formula & symmetry & theory & result \\
\hline
HgCu$_2$GeTe$_2$Se$_2$ & Fmm2 & r2SCAN+rVV10 & DOS at E$_F$ 0.033 per eV per atom \\
RuPt2Au & R-3m & r²SCAN & Drude plasma frequency 6.43 eV; square root of the mean-square Fermi velocity 4.77 ×10⁵ m/s; ρλ 6.57 ×10⁻¹⁶ Ω m²; minimum plasma frequency 5.28 eV; maximum plasma frequency 6.93 eV; ρ × λ (best axis) 5.62 ×10⁻¹⁶ Ω m² \\